| formula | space group | functional | rigidity modulus [GPa] | E-modulus [GPa] | experiment |
|---|---|---|---|---|---|
| Ga₃AuY₂ | P3m1 | r²SCAN | 53 | 133 | - |
| CdMg₂S₃ | Cmc2₁ | r2SCAN+rVV10 | 19 | 51 | - |
| LiCuIn2Te4 | I-4 | r2SCAN+rVV10 | 16 | 42 | - |
| Pt₃CaB | P4mm | r²SCAN | 42 | 117 | - |
| VK₂S₂F | P2/m | r²SCAN | 6 | 16 | - |
| MgCu₂SiTe₄ | I-42m | r2SCAN+rVV10 | 22 | 59 | - |
| scheelite-type SrMoO4 | I41/a | r²SCAN | 36 | 92 | shear modulus = 33.4 GPa (Hill average from single-crystal elastic constants, ultrasonic pulse), Young's modulus = 87 GPa |
| CsMgScS3 | Cmcm | r²SCAN | 21 | 51 | - |
| Pm2O3 | Ia-3 | r2SCAN+rVV10 | 55 | 145 | - |
| Fe3Ni4H | I4mm | r²SCAN | 87 | 227 | - |
| Cu₂GeSeS₂ | Imm2 | r2SCAN+rVV10 | 34 | 89 | - |
| Ga₅ZnSc₂ | Pbam | r²SCAN | 64 | 155 | - |
| VTaB₃ | Cmcm | r²SCAN | 236 | 563 | - |
| RhSbS | P2₁3 | r2SCAN+rVV10 | 83 | 207 | - |
| VGaF₆ | R-3 | r2SCAN+U | 43 | 93 | - |
| GaAgTeSe | Cc | r²SCAN | 18 | 48 | - |